crystal	space group	method	remark	mean electron mass [m_e]
rhombohedral K$_{5}$LiSbAs	R3m, No. 160	WC	-	0.13
trigonal PbMn$_{2}$Cl$_{6}$	P$\bar{3}$1m, No. 162	DFT (LDA)	doubtful	1.32
tetragonal Cs$_{3}$KNa$_{4}$Se$_{2}$Te$_{2}$	I4mm, No. 107	rev-vdW-DF2	-	0.23
trigonal MgCd$_{3}$Zn$_{2}$S$_{6}$	P31m, No. 157	r²SCAN+D4	-	0.20